DFT results

- tetragonal CuZn₂Pd₅ (I4/mmm, #139), constrained to the Pd₅Au₂Cu lattice: GGA-PBEsol (remark: doubtful) density of states N(E) averaged over approximately EF ± 0.2 eV 0.722 states/eV per atom
- orthorhombic ScGe₂ (Cmcm, #63), -1% biaxial strain parallel to (001): HSE12s density of states N(E) averaged over approximately EF ± 0.2 eV 0.316 states/eV per atom, ΔE vs. the undeformed cell 2.021 meV atom⁻¹, mean in-plane normal stress in the tension-positive convention -1.816 GPa
- Ga3SbTe2 (P-3m1): optB86b-vdW density of states N(E) averaged over approximately EF ± 0.2 eV 0.383 states/eV per atom
- hexagonal Ni₂HfGe (P6₃/mmc, #194): HSE06 hybrid DFT density of states N(E) averaged over approximately EF ± 0.2 eV 0.509 states/eV per atom
- tetragonal Ti₂SiC (P4/mmm, #123), ε = +1% along [100], all other strain components zero: r2SCAN meta-GGA density of states N(E) averaged over approximately EF ± 0.2 eV 0.162 states/eV per atom, Fermi-surface average of vF 3.924 10⁵ m/s, ΔE vs. the undeformed cell 1.225 meV atom⁻¹, uniaxial normal stress (compression negative) 2.903 GPa
- tetragonal AgNb (P4/nmm, #129): r2SCAN meta-GGA density of states N(E) averaged over approximately EF ± 0.2 eV 0.720 states/eV per atom
- rhombohedral ordered GaTe₀.₅Se₀.₅ (R-3m, #166), applied [11-20]–[1-100] shear of +1.5%: DFT-LDA density of states N(E) averaged over approximately EF ± 0.2 eV 0.401 states/eV per atom, Fermi-surface average of vF 9.552 10⁵ m/s
- La2MgO2 (I4/mmm): mBEEF density of states N(E) averaged over approximately EF ± 0.2 eV 0.777 states/eV per atom
- tetragonal NbZrGe₂Sb₂ (P4mm, #99): HSE06 hybrid DFT density of states N(E) averaged over approximately EF ± 0.2 eV 0.233 states/eV per atom, Hill shear modulus 92.75 GPa, Hill-averaged Young's modulus 222.5 GPa, single-crystal elastic constant C11 220.0 GPa, single-crystal elastic constant C12 72.51 GPa, single-crystal elastic constant C13 66.36 GPa
- tetragonal CdPtMg₂Sr (I4mm, #107), constrained to the SrMg₂PtIn lattice: WC density of states N(E) averaged over approximately EF ± 0.2 eV 0.509 states/eV per atom
- tetragonal AuNi₃Fe₂ (P4/mmm, #123), constrained to the Fe₂Ni₃Cu lattice: GGA-PBEsol density of states N(E) averaged over approximately EF ± 0.2 eV 0.712 states/eV per atom, electron spin polarization in an energy window around EF -32.15 %, maximum local spin moment 2.477 μB
- orthorhombic Al₃Cu₂AgZr₂Sc (Amm2, #38): WC density of states N(E) averaged over approximately EF ± 0.2 eV 0.539 states/eV per atom
- tetragonal WV₄C₄ (I4/m, #87): DFT-LDA density of states N(E) averaged over approximately EF ± 0.2 eV 0.506 states/eV per atom
- monoclinic MoAs₂ (C2/m, #12): WC density of states N(E) averaged over approximately EF ± 0.2 eV 0.368 states/eV per atom
- tetragonal RhFeHf₂ (P4/mmm, #123): GGA-PBEsol density of states N(E) averaged over approximately EF ± 0.2 eV 0.631 states/eV per atom, Fermi-surface average of vF 4.368 10⁵ m/s, electron spin polarization in an energy window around EF 33.74 %, maximum local spin moment 0.919 μB
- trigonal Ga₂Ni₂ScLa (P-3m1, #164): SCAN density of states N(E) averaged over approximately EF ± 0.2 eV 0.860 states/eV per atom